pristine Ru(0001), tricarbonyl(trimethylenemethane)ruthenium adsorbed on a full inhibitor layer of C6H6 (bound by C6H6 → C6H6*; 2.5 per nm²), less one molecule per cell,, cell footprint 1.57 nm² by transition-state theory on optB88-vdW//r²SCAN+rVV10 (remark: not checked against measurements; with estimated vibrations) -> Arrhenius desorption activation energy of the intact molecule at 250 °C 3.47 eV, 150 °C rate constant for desorption as the intact molecule, as log10(k/s⁻¹) -23.1, 250 °C rate constant for desorption as the intact molecule, as log10(k/s⁻¹) -15.2, 350 °C rate constant for desorption as the intact molecule, as log10(k/s⁻¹) -9.9
reduced-density amorphous InGaZnO$_4$ (ρ = 5.53 g cm⁻³), Ga atom (bonded to 4 O; 2.96 Å from the defect) at an O vacancy (charge +2; the missing O was bonded to 2 In, 1 Ga and 1 Zn; nearest metals Zn at 2.2 Å, In at 2.5 Å, In at 2.6 Å, Ga at 3.0 Å and Ga at 3.3 Å) by DFT-r2SCAN (remark: such values missed their lab check; a learned potential made the glass; includes a lasting rearrangement of the glass; the sign means little, as η is near 1) -> quadrupole interaction constant C_Q of the ⁷¹Ga nucleus 12.7 MHz, EFG asymmetry parameter η 0.92
pristine Mo(110), bis(ethylcyclopentadienyl)ruthenium adsorbed on a full inhibitor layer of butanethiol (bound by BuSH → C4H9S* + ½ H2; 5.9 per nm²), less one molecule per cell,, cell footprint 1.54 nm² by optB88-vdW//r²SCAN+rVV10 (remark: not checked against measurements) -> adsorption energy of the intact molecule, negative when bound -0.87 eV
amorphous indium gallium zinc oxide with an atomic ratio of In:Ga:Zn = 1:1:4, random atom, defect-free by r²SCAN ΔSCF (remark: not checked against measurements; a learned potential made the glass) -> average O 1s binding energy of the 6 sites bonded to 1 Ga and 2 Zn minus the average for O in the defect-free film -0.09 eV, average O 1s binding energy of the 4 sites bonded to 1 Ga and 3 Zn minus the average for O in the defect-free film 0.14 eV, mean shift in O 1s core-electron binding energy (ΔCEBE) across the 4 sites whose first coordination shell is 1 In, 1 Ga and 1 Zn, measured from the O average in the defect-free film -0.12 eV, average O 1s binding energy of the 4 sites bonded to 1 In and 3 Zn minus the average for O in the defect-free film -0.02 eV, O 1s BE shift vs. the defect-free film's O mean (average of the 4 sites with 4 Zn as bonded neighbors) -0.22 eV, mean Zn 2p core-level binding-energy shift over 8 sites (relative to the Zn mean in the defect-free film) 0.03 eV
polar orthorhombic (Pca21) Hf0.5Zr0.5O2 with Sr on 3.12% of the cation sites and compensating vacancies on 1.56% of the O sites, (001) film at +2% biaxial strain, one quasi-random Zr16Hf15SrO63 cell by r²SCAN+rVV10 -> ECN(O) 3.3, d$_{mean}$(O), bond length 2.148 Å
N$_2$H$_4$/Rh(111) with 1.3 acac nm⁻² preadsorbed, 1.57 nm² cell, acac: acetylacetonate by RPBE//rev-vdW-DF2 (remark: the same calculation in rev-vdW-DF2 missed its lab check on clean surfaces; the clean surface's cell may differ in width) -> shift in adsorption energy vs. the clean surface (positive if weaker) -0.16 eV
Si, substitutional copper atom, total magnetic moment 1 μB for q = 0 and 0 μB for q = -1 by HISS (remark: the spin is unsure; a lower electronic state was found; such values missed their lab check) -> reorganisation energy λ for q = 0, starting at the q = -1 equilibrium geometry 0.24 eV, HR factor, q = 0, starting at the q = -1 geometry 14, effective vibrational energy ħΩ of the charge 0 state along the 0/-1 configuration coordinate 17 meV, reorganisation energy λ for q = -1, starting at the q = 0 equilibrium geometry 0.46 eV, HR factor, q = -1, starting at the q = 0 geometry 22, effective vibrational energy ħΩ of the charge -1 state along the 0/-1 configuration coordinate 21 meV
fluorinated monoclinic HfO$_2$($\bar{1}$11) surface at a F coverage of 18.3 nm⁻², reaction Hf(Me2amd)2* + F* + H(Me2amd)(g) → Hf(Me2amd)3* + HF(g) (Me2amd = N,N'-dimethylacetamidinate) at a top Hf atom (originally bonded to already come out onto the surface, 6.3 Å from its site, and has 6 F), rebuilt surface, 1.31 nm² simulation cell by r²SCAN+rVV10 (remark: not checked against measurements; includes a rearrangement of the surface; the surface has many rebuilt forms, and lower ones may exist; the surface is metastable, as it has a lower form) -> ligand uptake energy (negative = exothermic) 0.49 eV